When SiH2Cl2 on fluorinated anatase TiO2(101), 5.2 terminal + 5.2 bridging F per nm² (undissociated, 0.86 molecules/nm²) is calculated with ωB97M-V//r2SCAN+rVV10 (remark: not checked against measurements), the adsorption energy (negative if bound) is -0.36 eV.

When an O atom (bonded to 1 In, 1 Ga and 1 Zn; 3.34 Å from the defect) at an O vacancy (charge 0; the missing O was bonded to 1 In, 1 Ga and 2 Zn; nearest metals Ga at 1.5 Å, In at 1.9 Å, Zn at 2.2 Å, Zn at 2.5 Å and In at 3.5 Å) in a-InGaZnO4 cooled at a rate of 270 × 10¹² K/s is calculated with HSE06 on r2SCAN geometries (remark: such values missed their lab check; a learned potential made the glass), the quadrupole coupling C_Q of ¹⁷O is 5.87 MHz.

When MoOBr3* → MoOBr2* + Br* on Mo(110) is calculated with r2SCAN+rVV10//rev-vdW-DF2 (remark: the same calculation in rev-vdW-DF2 missed its lab check; further bonds break past the saddle), the activation barrier from the adsorbed reactant is 0.13 eV.

When antipolar orthorhombic (Pbca) HfO2 with Nb on 3.12% of the cation sites and N on 1.56% of the anion sites (stress-free, one quasi-random Hf31NbO63N cell) is calculated with r2SCAN+rVV10, the mean Bader charge of Nb is 2.70 e, the mean Bader charge of Hf is 2.73 e, the mean Bader charge of O is -1.36 e and the mean Bader charge of N is -1.48 e.

We ran B2GP-PLYP-D3(BJ)//ωB97X-D3(BJ) on the electron-induced ion-pair dissociation of gaseous RhF2(NH2) into NH2⁺ and RhF2⁻ (remark: not checked against measurements; a ground state's spin is unsure) and found that its thermochemical threshold energy at 0 K is 10.29 eV.

When the reaction [C4H12NSi]* + Ru(chd)(CO)3 → [C4H12NSi]Ru(chd)(CO)2* + CO (Ru(chd)(CO)3 = tricarbonyl(1,3-cyclohexadiene)ruthenium) at a full inhibitor layer of bis(dimethylamino)dimethylsilane (bound by SiMe2(NMe2)2 + H* → SiC4H12N* + C2H7N; 2.1 per nm²) on amorphous SiO2 with 4.1 OH per nm² (1.45 nm² cell) is calculated with rev-vdW-DF2//r2SCAN+rVV10 (remark: not checked against measurements; one patch of a glass that a learned potential made; the separated products may be too high; the slab has a lower form), the reaction energy (from the separated reactants to the separated products) is 0.78 eV.

We ran r2SCAN-D4//ωB97X-D3(BJ) on the gas-phase dissociative ionization e⁻ + SiF(OMe)3 → Si(OMe)3 + F⁺ + 2 e⁻ (remark: not checked against measurements) and found that its thermochemical threshold energy at 0 K is 24.40 eV.

We ran rev-vdW-DF2 with HSE06 band edges on oxygen on a lattice site in C (space group Fd-3m) (atoms exchanged with reservoirs of the pure elements) (remark: a lower state may be missing; not checked against measurements) and found that its formation energy with Fermi level in mid gap is 5.22 eV and its most stable charge with Fermi level in mid gap is 0.00 e.

We ran rev-vdW-DF2 on AlH(N(CH3)2)2 adsorbed on Al-terminated Al3Ti(110) (remark: this method missed its lab check) and found that its adsorption energy (negative if bound) is -2.81 eV and its formation energy (against Al(s), CH4(g), NH3(g) and H2(g)) is 0.84 eV.

We ran r²SCAN on C at the Σ13 (31-40)[0001] symmetric tilt grain boundary in hcp Ru (substituting on the most compressed Ru site, one solute atom per 0.83 nm²) (remark: this method missed its lab check) and found that its segregation energy from an interstitial site in bulk Ru (negative if bound) is 0.36 eV.

We ran HSE06-D3(BJ)//r2SCAN+rVV10 on the reaction [C7H5O2]* + Ru(tmm)(CO)3 → [C7H5O2]Ru(tmm)(CO)2* + CO (Ru(tmm)(CO)3 = tricarbonyl(trimethylenemethane)ruthenium) at a full inhibitor layer of benzoic acid (bound by PhCOOH + NH2* → C7H5O2* + NH3; 4.3 per nm²) on amorphous Si3N4 surface with 4.3 NH2 nm⁻² and 4.3 NH nm⁻² (in-plane cell area 1.16 nm²) (remark: not checked against measurements; from a constrained structure, not a true saddle; its edge-sharing tetrahedra may be unusually reactive; one patch of a glass that a learned potential made; the slab has a lower form) and found that its transition-state energy (relative to the separated reactants) is 5.18 eV and its activation barrier (from the adsorbed state) is 5.71 eV.

We ran HSE06 on r2SCAN+rVV10 geometries on antipolar orthorhombic (Pbca) Hf0.5Zr0.5O2 with Sc on 6.25% of the cation sites and compensating vacancies on 1.56% of the O sites (clamped to the polar phase's (111) plane at 0% biaxial strain, in its own lowest orientation, one quasi-random Hf15Zr15Sc2O63 cell) (remark: not checked against measurements) and found that its calculated band gap (counting any defect levels) is 5.14 eV.

We ran scalar-relativistic r2SCAN on a pair of neutral In and Sn atoms in vacuum (lowest-energy electronic state found) and found that its energy of the next electron configuration found above the lowest (0.8 Å apart) is 0.21 eV, its energy of the next electron configuration found above the lowest (0.9 Å apart) is 0.94 eV, its energy of the next electron configuration found above the lowest (1.2 Å apart) is 0.09 eV, its energy of the next electron configuration found above the lowest (1.3 Å apart) is 0.75 eV, its energy of the next electron configuration found above the lowest (2 Å apart) is 0.35 eV and its energy of the next electron configuration found above the lowest (2.2 Å apart) is 0.20 eV.

When gaseous SnMe2F2⁻ (doublet, anion of: difluorodimethyltin) is calculated with ωB97X-D3(BJ), the Hirshfeld charge on the Sn atom is 0.31 e, the Hirshfeld charge on each methyl ligand is -0.22 e, the Hirshfeld charge on each F atom is -0.43 e, the Hirshfeld spin population on the Sn atom is 0.66, the Hirshfeld spin population on each methyl ligand is 0.08 and the Hirshfeld spin population on each F atom is 0.09.

When SiGe (F-43m) with B replacing 0.926% of the Ge atoms (2.2×10²⁰ cm⁻³) (neutral dopants arranged periodically in an ordered alloy, fixed undoped r2SCAN cell, without spin-orbit interaction) is calculated with r²SCAN (remark: the same calculation in HSE06 missed its lab check), the optical effective mass (undoped host with as many holes in rigid bands) is 0.288 m_e and the unscreened plasma energy (undoped host with as many holes in rigid bands) is 1.02 eV.

We ran rev-vdW-DF2 on CH2NCHC adsorbed on Co/Si-terminated CoSi(100) and found that its net Bader charge on the adsorbate is -2.15 e, its work function change on adsorption (one adsorbate per 1.17 nm²) is -0.32 eV and its highest harmonic wavenumber of the adsorbate is 3029 cm-1.

We ran r2SCAN ΔSCF on r2SCAN+rVV10 geometries on a Cl atom (bonded to Al, and to Mg of the surface; one of 2 alike) of intact adsorbed AlCl3 on clean MgO(100) (surface concentration Γ = 0.71 nm⁻²) (remark: its lab check passed, but had no case like this) and found that its core-level Cl 2p3/2 binding energy (from the vacuum level of the adsorbate-free surface, calibrated to one measured line) is 203.86 eV.

When the gas-phase reaction Zn(dmae)2 → Zn(dmae) + dmae (dmae: 2-dimethylaminoethoxo) is calculated with ωB97M(2)//PBE0-D3(BJ) (remark: not checked against measurements), the bond dissociation enthalpy at 298 K is 420.1 kJ/mol.

We ran rev-vdW-DF2 on an ordered monolayer of the phosphonic acid C11H23O3P (R-PO(OH)2 → RPO3H* + H*, R = undec-10-enyl, H* on a surface anion) on α-Al2O3 (surface orientation (0001), no adsorbates) (surface density 2.56 molecules per nm², 1 in each cell) (remark: this kind of calculation missed its lab check; such tilts were far too large; protons moved, so the layer isn't quite the equation's product; includes a rearrangement of the surface) and found that its tilt of the tails from the surface normal is 64 degrees.

When the process HfCl3(NiPr2)(g) + e⁻ → HfCl3(g) + NiPr2⁺(g, rearranged) + 2e⁻ is calculated with ωB97M-V//ωB97X-D3(BJ) (remark: not checked against measurements), the thermochemical threshold energy at 0 K is 9.43 eV.

When Ta on Hf's site in monoclinic HfO2 (space group P21/c) (net spin 0 μB at charge +1 and 1 μB at charge 0) is calculated with HSE06, the mass-weighted displacement ΔQ between the charge states (+1/0) is 1.39 amu^½ Å and the largest displacement of an atom between the charge states (+1/0) is 0.10 Å.

We ran transition-state theory with Eckart tunneling on PW6B95-D3(BJ)//ωB97X-D3(BJ) on the gas-phase abstraction Hf(N(CH3)2)4 + H → Hf(CH3NCH2)(N(CH3)2)3 + H2 (remark: not checked against measurements) and found that its log10 of the rate constant in cm³ molecule⁻¹ s⁻¹ (100 °C, high-pressure limit) is -10.6, its log10 of the rate constant in cm³ molecule⁻¹ s⁻¹ (200 °C, high-pressure limit) is -10.5, its log10 of the rate constant in cm³ molecule⁻¹ s⁻¹ (300 °C, high-pressure limit) is -10.4 and its log10 of the rate constant in cm³ molecule⁻¹ s⁻¹ (400 °C, high-pressure limit) is -10.3.

We ran r2SCAN+rVV10 with HSE06 band edges on a ruthenium interstitial defect in zinc-blende InP (space group F-43m) (remark: a lower state may be missing) and found that its lowest stable charge is 0.00 e.

We ran rev-vdW-DF2 on the reaction cyclo[CH2CHCHCHCHCH]* → C6H6* + H* on Co(0001) (remark: this method missed its lab check) and found that its activation barrier from the adsorbed reactant is 0.39 eV.